First-principles data

Calculations on the (10-10) surface of YPd2ZnGa2 (space group P-3m1) (11.0 Å film) with optPBE-vdW (remark: doubtful: it includes the strain energy of another functional's geometry) yield a surface energy σ of 1.43 J/m².
With DFT-r2SCAN, we obtain for monoclinic Ge5O12Si (space group Cm, No. 8) a density of 3.757 g/cm³, an average nearest-neighbour interatomic distance of 1.700 Å, an a of 12.23 Å, a cell length b of 9.413 Å, a lattice parameter c of 4.874 Å and a conventional unit-cell parameter β of 113.2 deg.
With PET-MAD-S 1.6 (machine-learned potential), we obtain for Zr3Rh2AuAl3 (space group P-62m) a Voigt–Reuss–Hill shear modulus of 61.80 GPa, a Young's modulus E in the Hill approximation of 162.2 GPa, a C11 of 232.8 GPa, a C12 of 85.23 GPa, a C13 of 126.6 GPa and a C33 of 162.8 GPa.
With DFT (LDA), we obtain for tetragonal F4Tl2Zn(100) (space group I4/mmm, No. 139) (8.2 Å film) an ionization potential of 6.48 eV.
With MACE-MPA-0 (machine-learned potential), we obtain for a neutral Sc interstitial in LaY2ScP4 (space group P2/m) (32-atom cell, from the pure elements) a formation energy E_f of 1.61 eV.
Calculations on a neutral Mo vacancy (12-fold site) in WMo (space group R3) (32-atom cell, Mo-rich) with DFT (LDA) (remark: doubtful: it includes the strain energy of another functional's geometry) yield a formation energy E_f of 4.16 eV.
With HLE17, we obtain for a neutral native Sb interstitial in hexagonal Ga3Hf3Sb3Ti7 (space group P-62m, No. 189) (32-atom cell) a density of states within about 0.4 eV of the Fermi energy of 0.798 states/eV per atom.
Calculations on orthorhombic CuPSe (space group Pnma, No. 62) with WC yield a density of states within about 0.4 eV of the Fermi energy of 0.209 states/eV per atom.
With DFT-HSE06, we obtain for Ni7As2Te (space group I4/mmm) a density of states within about 0.4 eV of the Fermi energy of 0.437 states/eV per atom.
Calculations on Ti substituting for Sc (site 2 of 2) in Sc2CdSnO6 (space group R3) (1 in 8) with PBEsol+U yield a net magnetic moment of the simulation cell (spin only) of 0.926 μ_B and a maximum spin magnetic moment on a single atom of 0.800 μ_B.
With HSE06+BSE, we obtain for tetragonal Al2S4Sr (space group I422, No. 97) a refractive index at λ = 589 nm from the Bethe–Salpeter equation of 2.346.
With DFT-HSE06, we obtain for tetragonal Pt2SrZn4(100) (space group P42/mnm, No. 136) (11.5 Å film) a theoretical energy gap of 0.00 eV.
With DFT-r2SCAN, we obtain for a (001)-cut slab of NiPd (about 9 Å thick ({311} on the underlying cubic axes), with Pt for the outermost Pd) a density of states within about 0.2 eV of the Fermi energy of 0.819 states/eV per atom, a near-E_F spin polarization of -64.03 % and a maximum spin magnetic moment on a single atom of 0.995 μ_B.
Calculations on rhombohedral AuCrTe2(10-10) (space group R-3m, No. 166) (3.4 Å film) with DFT-PBEsol yield a WF of 5.01 eV.
Calculations on Zn substituting for Cu in Rh2CuSi (space group Fm-3m) (1 in 8) with r²SCAN-L (remark: doubtful: it includes the strain energy of another functional's geometry) yield a ΔE_sub of -0.64 eV.
Calculations on Ca substituting for Mg in tetragonal Ag7Ba2Mg (space group P-4m2, No. 115) (1 in 4) with r²SCAN+SOC (remark: doubtful: it includes the strain energy of another functional's geometry) yield a ΔE_sub of -0.25 eV.